Computed values

| formula | space group | theory | speed of sound (longitudinal, polycrystalline) [km/s] | S-wave velocity of the polycrystalline material [km/s] | θD from the mean sound velocity [K] | expt. |
|---|---|---|---|---|---|---|
| Pd3Li | Pm-3m | PET-OMAD-S (machine-learned potential) | 4.708 | 2.337 | 325.0 | - |
| cubic CdO | Fm-3m | DFT-PBE | 4.895 | 2.403 | 336.0 | Debye temperature 450 K |
| cubic VHf3C4 | Pm-3m | SevenNet-0 (machine-learned potential) | 6.392 | 3.624 | 527.3 | - |
| AuCu3-type Sn3Th | Pm-3m | PET-MAD-S 1.6 (machine-learned potential) | 3.359 | 1.499 | 169.7 | - |